Computed values

Compound  System  Functional  Remark  Result
bulk ZnTe (F-43m) in which 1.56% of the tellurium sites are occupied by arsenic (impurity density 2.8×10²⁰ cm⁻³)  periodically arranged neutral impurities, cell dimensions from r2SCAN+rVV10 for the undoped crystal, no spin-orbit interaction  LAK on r²SCAN geometries  not checked against measurements  energy of the conduction valley at L relative to the band edge (undoped host) 0.255 eV; change on doping in the energy of the conduction valley at L relative to the band edge 0.009 eV
GaP (F-43m) with C on 6.25% of the P sites (1.5×10²¹ cm⁻³)  periodic array of neutral dopants, at the undoped r2SCAN lattice, no spin-orbit coupling  LAK on r²SCAN geometries  not checked against measurements  energy of the conduction valley at L relative to the band edge (undoped host) 0.234 eV; change on doping in the energy of the conduction valley at L relative to the band edge -0.066 eV; energy of the conduction valley at Γ relative to the band edge (undoped host) 0.657 eV